Computed values

compound & system & functional & remark & segregation energy ΔE$_{seg}$ from a bulk Cu substitutional site (negative if bound) [eV] \\
\hline
Ru at the Σ11 (332)[1-10] symmetric tilt grain boundary in fcc Cu & substituting on the most compressed Cu site, one solute atom per 1.20 nm² & r2SCAN & this method missed its lab check & 0.03 \\